Calculated properties

| Formula | Space group | Functional | Result | expt. |
|---|---|---|---|---|
| C40 TaSi2 | - | r2SCAN | density 9.11 g/cm³; formation energy ΔEcp relative to the most competing phases -104 meV per atom; atomization energy per atom 6.22 eV per atom; DOS at the Fermi level 0.31 per eV per atom | density = 9140 kg/m³ (C40) |
| tetragonal Y4Sb3Te5 | P-4m2 | r²SCAN+rVV10 | bulk modulus B0 67 GPa | - |
| Sc2Ti3O9 | C2/c | Meep, on r²SCAN with the gap of HSE06 | metalens zone efficiency at 365 nm 86 % | - |
| tetragonal HgGa2SiSb4 | I-42m | r2SCAN | E_form -0.06 eV per atom | - |
| rhombohedral NaSc3S4(01-15) surface | R-3m | r²SCAN+rVV10 | E_surf 0.83 J/m2 | - |
| monoclinic LaOSe(100) surface | P2_1/c | r2SCAN | E_surf 0.41 J/m2 | - |
| rhombohedral TiVO3 | R-3 | hybrid HSE06, at 300 K with vibrations | HSE06 equilibrium volume at 300 K with phonon contributions 10.50 Å³/atom | - |
| orthorhombic BaMgAg4 | Cmmm | r2SCAN | atomic volume 23.3 Å³/atom | - |